Computed values

PBEsol on HSE06 geometries predicts that the C-P pair (C_N–P_Si) in β-trisilicon tetranitride (#176) (charge -1, spin 1/2, on the N site with 3 Si at a mean 1.74 Å, about Cs symmetry, nucleus: Si with 4 N at 1.71 to 1.74 Å, 5.87 Å from the atom with the most spin, mean of 2 alike) (remark: this charge is never the stable one; the isotropic part lacks core polarization) has a Fermi-contact hyperfine coupling a for silicon-29 of -22.9 MHz and an axial component b of the ²⁹Si hyperfine tensor (A∥ = a + 2b) of -1.08 MHz.